DFT (r2SCAN) gives Zn2OS (I-42d) a n(Zn 3d) per atom summed over filled states of 10, a mean energy of the filled zinc 3d states measured from the valence band edge of -5.63 eV, a n(O 2p) per atom summed over filled states of 5.4, a mean energy of the filled oxygen 2p states measured from the valence band edge of -3.47 eV, a n(S 3p) per atom summed over filled states of 5.2 and a mean energy of the filled sulfur 3p states measured from the valence band edge of -2.41 eV. DFT (r2SCAN) predicts that VCoNiGa (I-4m2, No. 119) has a n(V 3d) per atom summed over filled states of 4.0, a vanadium 3d band centre (filled states only, Fermi level at zero) of -2.30 eV, a n(Co 3d) per atom summed over filled states of 7.8, a cobalt 3d band centre (filled states only, Fermi level at zero) of -2.69 eV, a n(Ni 3d) per atom summed over filled states of 8.8 and a nickel 3d band centre (filled states only, Fermi level at zero) of -2.99 eV. r2SCAN+rVV10 predicts that Ga7Te10 (R32) has a n(Ga 4s) per atom summed over filled states of 1.2, a mean energy of the filled gallium 4s states measured from the valence band edge of -7.03 eV, a n(Ga 4p) per atom summed over filled states of 1.9, a n(Te 5s) per atom summed over filled states of 1.7, a mean energy of the filled tellurium 5s states measured from the valence band edge of -11.02 eV and a n(Te 5p) per atom summed over filled states of 4.2. DFT (r2SCAN) predicts that PbZrO3 (P4mm, No. 99) has a n(O 2p) per atom summed over filled states of 4.9 and a mean energy of the filled oxygen 2p states measured from the valence band edge of -2.16 eV. DFT (r2SCAN) gives LaNiPdAl5 (Imm2) a n(La 5d) per atom summed over filled states of 2.2, a lanthanum 5d band centre (filled states only, Fermi level at zero) of -2.38 eV, a n(La 4f) per atom summed over filled states of 0.2, a lanthanum 4f band centre (filled states only, Fermi level at zero) of -1.58 eV, a n(Ni 3d) per atom summed over filled states of 8.9 and a nickel 3d band centre (filled states only, Fermi level at zero) of -2.41 eV. DFT (r2SCAN) predicts that Sc2VCo2 (C2/c, No. 15) has a n(Sc 3d) per atom summed over filled states of 1.8, a scandium 3d band centre (filled states only, Fermi level at zero) of -1.88 eV, a n(V 3d) per atom summed over filled states of 4.0, a vanadium 3d band centre (filled states only, Fermi level at zero) of -1.86 eV, a n(Co 3d) per atom summed over filled states of 7.9 and a cobalt 3d band centre (filled states only, Fermi level at zero) of -2.21 eV. DFT (r2SCAN) gives TaNb14Sn (P4/mmm, No. 123) a n(Sn 5p) per atom summed over filled states of 2.9 and a tin 5p band centre (filled states only, Fermi level at zero) of -3.35 eV. DFT (r2SCAN) predicts that Pd9Al2Te (P4/mmm) has a n(Pd 4d) per atom summed over filled states of 9.3, a palladium 4d band centre (filled states only, Fermi level at zero) of -2.80 eV, a n(Al 3p) per atom summed over filled states of 1.9, an aluminum 3p band centre (filled states only, Fermi level at zero) of -3.90 eV, a n(Te 5s) per atom summed over filled states of 1.8 and a tellurium 5s band centre (filled states only, Fermi level at zero) of -12.40 eV. DFT (r2SCAN) gives YNiSn3 (I4mm, No. 107) a n(Y 4d) per atom summed over filled states of 2.1, an yttrium 4d band centre (filled states only, Fermi level at zero) of -2.76 eV, a n(Ni 3d) per atom summed over filled states of 9.0, a nickel 3d band centre (filled states only, Fermi level at zero) of -2.56 eV, a n(Sn 5s) per atom summed over filled states of 1.5 and a tin 5s band centre (filled states only, Fermi level at zero) of -7.70 eV. r2SCAN+rVV10 gives C8H14O10S2 (P21) a n(C 2p) per atom summed over filled states of 2.7, a mean energy of the filled carbon 2p states measured from the valence band edge of -5.13 eV, a n(H 1s) per atom summed over filled states of 0.6, a mean energy of the filled hydrogen 1s states measured from the valence band edge of -5.23 eV, a n(O 2p) per atom summed over filled states of 4.6 and a mean energy of the filled oxygen 2p states measured from the valence band edge of -3.51 eV. DFT (r2SCAN) predicts that Th5Sc3 (P4/mmm, No. 123) has a n(Th 6d) per atom summed over filled states of 3.1, a thorium 6d band centre (filled states only, Fermi level at zero) of -1.48 eV, a n(Th 5f) per atom summed over filled states of 0.4, a thorium 5f band centre (filled states only, Fermi level at zero) of -0.75 eV, a n(Sc 3d) per atom summed over filled states of 1.6 and a scandium 3d band centre (filled states only, Fermi level at zero) of -0.95 eV. r2SCAN+rVV10 gives Pb2PaBr8 (C2/m, No. 12) a n(Pb 6s) per atom summed over filled states of 2.0, a mean energy of the filled lead 6s states measured from the valence band edge of -8.28 eV, a n(Pb 6p) per atom summed over filled states of 1.3, a n(Pa 6d) per atom summed over filled states of 2.2, a n(Pa 5f) per atom summed over filled states of 1.8 and a mean energy of the filled protactinium 5f states measured from the valence band edge of -1.26 eV. DFT (r2SCAN) gives ScMnP (Pnma, No. 62) a n(Sc 3d) per atom summed over filled states of 2.1, a scandium 3d band centre (filled states only, Fermi level at zero) of -2.40 eV, a n(Mn 3d) per atom summed over filled states of 5.8, a manganese 3d band centre (filled states only, Fermi level at zero) of -2.60 eV, a n(P 3p) per atom summed over filled states of 4.1 and a phosphorus 3p band centre (filled states only, Fermi level at zero) of -4.38 eV. DFT (r2SCAN) gives La4ZnGaO (Cmcm) a n(La 5d) per atom summed over filled states of 2.1, a lanthanum 5d band centre (filled states only, Fermi level at zero) of -1.86 eV, a n(La 4f) per atom summed over filled states of 0.2, a lanthanum 4f band centre (filled states only, Fermi level at zero) of -1.88 eV, a n(Zn 3d) per atom summed over filled states of 9.9 and a zinc 3d band centre (filled states only, Fermi level at zero) of -7.44 eV. DFT (r2SCAN) predicts that Ca2PtCu (P21/m, No. 11) has a n(Pt 5d) per atom summed over filled states of 9.5, a platinum 5d band centre (filled states only, Fermi level at zero) of -3.06 eV, a n(Cu 3d) per atom summed over filled states of 9.9 and a copper 3d band centre (filled states only, Fermi level at zero) of -2.83 eV. r2SCAN+rVV10 gives C10H14Cl4N4Zn (C2/c, No. 15) a n(Zn 3d) per atom summed over filled states of 10, a mean energy of the filled zinc 3d states measured from the valence band edge of -5.33 eV, a n(C 2p) per atom summed over filled states of 2.8, a mean energy of the filled carbon 2p states measured from the valence band edge of -5.32 eV, a n(N 2p) per atom summed over filled states of 3.9 and a mean energy of the filled nitrogen 2p states measured from the valence band edge of -6.33 eV. DFT (r2SCAN) gives Li10B14O25Cl2 (F23, No. 196) a n(B 2p) per atom summed over filled states of 1.1, a mean energy of the filled boron 2p states measured from the valence band edge of -4.90 eV, a n(O 2p) per atom summed over filled states of 5.0, a mean energy of the filled oxygen 2p states measured from the valence band edge of -2.69 eV, a n(Cl 3p) per atom summed over filled states of 5.7 and a mean energy of the filled chlorine 3p states measured from the valence band edge of -1.29 eV. DFT (r2SCAN) gives Y2NiRh4P3 (P-4m2) a n(P 3p) per atom summed over filled states of 3.6 and a phosphorus 3p band centre (filled states only, Fermi level at zero) of -5.00 eV. r2SCAN+rVV10 gives YSbTe (I4/mmm, No. 139) a n(Te 5p) per atom summed over filled states of 4.5 and a tellurium 5p band centre (filled states only, Fermi level at zero) of -2.51 eV. r2SCAN+U+rVV10 predicts that C5H18N2O21Se6V3 (P1) has a n(N 2p) per atom summed over filled states of 3.5, a mean energy of the filled nitrogen 2p states measured from the valence band edge of -8.32 eV, a n(H 1s) per atom summed over filled states of 0.5, a mean energy of the filled hydrogen 1s states measured from the valence band edge of -6.66 eV, a n(V 3d) per atom summed over filled states of 3.0 and a mean energy of the filled vanadium 3d states measured from the valence band edge of -3.04 eV. DFT (r2SCAN) predicts that La2RuCu3Ga4 (P-4m2, No. 115) has a n(Cu 3d) per atom summed over filled states of 9.7, a copper 3d band centre (filled states only, Fermi level at zero) of -3.37 eV, a n(Ga 4s) per atom summed over filled states of 1.2, a gallium 4s band centre (filled states only, Fermi level at zero) of -6.47 eV, a n(Ga 4p) per atom summed over filled states of 2.3 and a gallium 4p band centre (filled states only, Fermi level at zero) of -2.60 eV. r2SCAN+rVV10 predicts that Ba4SbPCl2 (P2/m, No. 10) has a n(P 3p) per atom summed over filled states of 5.0, a mean energy of the filled phosphorus 3p states measured from the valence band edge of -0.70 eV, a n(Cl 3p) per atom summed over filled states of 5.8 and a mean energy of the filled chlorine 3p states measured from the valence band edge of -4.89 eV. DFT (r2SCAN) predicts that BaPd2In (Pmmn, No. 59) has a n(Ba 5p) per atom summed over filled states of 6.0, a barium 5p band centre (filled states only, Fermi level at zero) of -13.84 eV, a n(Pd 4d) per atom summed over filled states of 9.5, a palladium 4d band centre (filled states only, Fermi level at zero) of -2.78 eV, a n(In 5s) per atom summed over filled states of 1.3 and an indium 5s band centre (filled states only, Fermi level at zero) of -5.80 eV. DFT (r2SCAN) predicts that TbMgNi (Cmcm, No. 63) has a n(Tb 5d) per atom summed over filled states of 2.5, a terbium 5d band centre (filled states only, Fermi level at zero) of -2.04 eV, a n(Ni 3d) per atom summed over filled states of 8.9 and a nickel 3d band centre (filled states only, Fermi level at zero) of -1.86 eV.